r2SCAN meta-GGA predicts that an O atom (bonded to 3 Ga; 2.54 Å from the defect) at an O vacancy holding one H (charge -1; as H on metal; the missing O was bonded to 3 Ga; nearest metals Ga at 1.5 Å, Ga at 1.8 Å, Ga at 2.2 Å, Ga at 3.3 Å and Ga at 3.4 Å) in amorphous form of Ga2O3 (remark: not checked against measurements; a learned potential made the glass; metals trap two of the electrons; without the cell's charged background, about 0.2 eV higher per unit of positive charge; with the core hole its sign may differ) has an O 1s binding energy shift without final-state effects, relative to the O average in the defect-free film of 0.21 eV and an initial-state ΔBE(O 1s) vs. the same atom without the defect of -0.27 eV.
r2SCAN meta-GGA gives an O atom (bonded to 2 In and 2 Ga; 3.01 Å from the defect) at an O vacancy (charge +2; the missing O was bonded to 2 In and 1 Ga; nearest metals In at 1.9 Å, In at 2.3 Å, Ga at 2.6 Å, Ga at 3.1 Å and In at 3.2 Å) in amorphous InGaO_x (In/Ga = 1/1) (remark: not checked against measurements; a learned potential made the glass; without the cell's charged background, about 0.2 eV higher per unit of positive charge; with the core hole its sign may differ) an O 1s binding energy shift without final-state effects, relative to the O average in the defect-free film of 0.06 eV and an initial-state ΔBE(O 1s) vs. the same atom without the defect of 0.15 eV.
r2SCAN meta-GGA predicts that an O atom (bonded to 1 Ga and 2 Zn; 3.12 Å from the defect) at an O vacancy (charge 0; the missing O was bonded to 2 In and 2 Zn; nearest metals Zn at 1.6 Å, Zn at 1.8 Å, In at 1.8 Å, In at 2.5 Å and Zn at 3.7 Å) in amorphous In-Ga-Zn-O (In:Ga:Zn = 3:1:1) (remark: not checked against measurements; a learned potential made the glass; with the core hole its sign may differ) has an O 1s binding energy shift without final-state effects, relative to the O average in the defect-free film of -0.28 eV and an initial-state ΔBE(O 1s) vs. the same atom without the defect of 0.08 eV.
r2SCAN meta-GGA gives an O atom (bonded to 3 In and 1 Zn; 2.99 Å from the defect) at an O vacancy (charge 0; the missing O was bonded to 3 In and 1 Zn; nearest metals In at 2.0 Å, In at 2.1 Å, In at 2.5 Å, Zn at 2.8 Å and In at 3.0 Å) in amorphous InZnO_x (In/Zn = 2/1) (remark: not checked against measurements; a learned potential made the glass; it may ionize in a larger cell; with the core hole its sign may differ) an O 1s binding energy shift without final-state effects, relative to the O average in the defect-free film of 0.71 eV and an initial-state ΔBE(O 1s) vs. the same atom without the defect of 0.05 eV.
r2SCAN meta-GGA predicts that an O atom (bonded to 3 In and 1 Ga; 3.74 Å from the defect) at an O vacancy (charge +2; the missing O was bonded to 2 In and 1 Ga; nearest metals Ga at 2.2 Å, In at 2.5 Å, Ga at 2.5 Å, In at 2.9 Å and In at 3.5 Å) in amorphous InGaO_x (In/Ga = 1/2) (remark: not checked against measurements; a learned potential made the glass; without the cell's charged background, about 0.2 eV higher per unit of positive charge; with the core hole its sign may differ) has an O 1s binding energy shift without final-state effects, relative to the O average in the defect-free film of -0.58 eV and an initial-state ΔBE(O 1s) vs. the same atom without the defect of -0.30 eV.
r2SCAN meta-GGA predicts that an O atom (bonded to 3 Ga; 2.60 Å from the defect) at an O vacancy holding two H (charge +2; as one H on metal and a hydroxyl; the missing O was bonded to 2 Ga and 1 Zn; nearest metals Ga at 1.7 Å, Ga at 1.9 Å, Zn at 2.3 Å, Zn at 2.7 Å and Ga at 3.4 Å) in amorphous GaZnO_x (Ga/Zn = 1/1) (remark: not checked against measurements; a learned potential made the glass; without the cell's charged background, about 0.2 eV higher per unit of positive charge; with the core hole its sign may differ) has an O 1s binding energy shift without final-state effects, relative to the O average in the defect-free film of 0.36 eV and an initial-state ΔBE(O 1s) vs. the same atom without the defect of 0.08 eV.
r2SCAN meta-GGA predicts that an O atom (neighbours Ga at 1.88 Å (which has 4 O), Ga at 2.02 Å (5 O), In at 2.28 Å (6 O), In at 2.49 Å (6 O)) in amorphous In-Ga-Zn-O (In:Ga:Zn = 3:2:1) (quenched sample no. 3, free of defects) (remark: not checked against measurements; a learned potential made the glass) has an O 1s binding energy shift without final-state effects, relative to the O average in the defect-free film of 0.13 eV.
r2SCAN meta-GGA gives an O atom (bonded to 2 In and 2 Zn; 3.33 Å from the defect) at an O vacancy (charge +2; the missing O was bonded to 2 In and 2 Zn; nearest metals Zn at 2.4 Å, In at 2.5 Å, Zn at 2.7 Å, In at 2.8 Å and Zn at 2.9 Å) in amorphous In-Zn oxide (In:Zn = 1:1) (remark: not checked against measurements; a learned potential made the glass; without the cell's charged background, about 0.2 eV higher per unit of positive charge; with the core hole its sign may differ) an O 1s binding energy shift without final-state effects, relative to the O average in the defect-free film of -0.01 eV and an initial-state ΔBE(O 1s) vs. the same atom without the defect of 0.11 eV.
r2SCAN meta-GGA gives an O atom (bonded to 2 Ga and 1 Zn; 2.79 Å from the defect) at interstitial H (charge -1; as H on metal; nearest metals Ga at 1.6 Å, Ga at 2.7 Å, Ga at 3.2 Å, Ga at 3.2 Å and Zn at 3.4 Å) in amorphous GaZnO_x (Ga/Zn = 5/1) (remark: not checked against measurements; a learned potential made the glass; usually not the lowest form at this charge; includes a lasting rearrangement of the glass; without the cell's charged background, about 0.2 eV higher per unit of positive charge; with the core hole its sign may differ) an O 1s binding energy shift without final-state effects, relative to the O average in the defect-free film of -0.65 eV and an initial-state ΔBE(O 1s) vs. the same atom without the defect of -0.01 eV.